[r2SCAN+D3(BJ)] Pt₂AgCu₄ intermetallic [R3m, rhombohedral], (112̄0)-oriented surface, film thickness 5.4 Å: workfunction = 4.54 eV
[HSE06] CaAu₂Zn₅ intermetallic [Immm, orthorhombic], (100)-oriented surface, film thickness 9.5 Å: workfunction = 3.73 eV
[HSE06] zirconium iron silicide (ZrFe₄Si₂) [P4₂/mnm, tetragonal], (001)-oriented surface, film thickness 3.7 Å: workfunction = 4.62 eV
[PBEsol] MgPt₂Al intermetallic [I4/mmm, tetragonal], (100)-oriented surface, film thickness 6.1 Å: workfunction = 4.41 eV
[PBEsol] magnesium lanthanum palladium silicide (MgLaPdSi₂) [I4̄m2, tetragonal], (100)-oriented surface, film thickness 6.3 Å: workfunction = 3.92 eV
[rev-vdW-DF2] TiAu2Zn2 [Cmcm], (001) surface, 4.3 Å film: workfunction = 4.68 eV
[HSE06] Y₂Ag₂Sn intermetallic [P4/mbm, tetragonal], (100)-oriented surface, film thickness 15.2 Å: workfunction = 3.09 eV
[PBEsol] Ti₈In intermetallic [I4/mmm, tetragonal], (100)-oriented surface, film thickness 17.7 Å: workfunction = 3.38 eV
[r2SCAN+SOC] SrScHfPt₂ intermetallic [I4̄m2, tetragonal], (100)-oriented surface, film thickness 6.8 Å: workfunction = 3.50 eV
[PBEsol] Ge₃NbSiTi(100) slab [C2, monoclinic], film thickness 6.4 Å: workfunction = 4.34 eV
[PBEsol] titanium molybdenum silicide (TiMoSi) [P6̄2m, hexagonal], (101̄0)-oriented surface, film thickness 17.8 Å: workfunction = 4.31 eV
[r2SCAN+rVV10] TaRuCoZn intermetallic [F4̄3m, cubic], (110)-oriented surface, film thickness 16.9 Å: workfunction = 4.75 eV
[PBEsol] MnFe₆Al₅ intermetallic [Cmmm, orthorhombic], (010)-oriented surface, film thickness 6.0 Å: workfunction = 4.80 eV
[PBEsol] RhPtPd₂Ga₂ intermetallic [Pmc2₁, orthorhombic], (110)-oriented surface, film thickness 10.8 Å: workfunction = 4.82 eV
[r²SCAN] lanthanum platinum copper germanide (La₂PtCuGe₄) [Amm2, orthorhombic], (010)-oriented surface, film thickness 10.9 Å: workfunction = 3.80 eV
[MS-B86bl] Pd₇Ag₂ intermetallic, (10-11) film, around 11 Å thick, {311} surface in the parent cubic setting: workfunction = 4.62 eV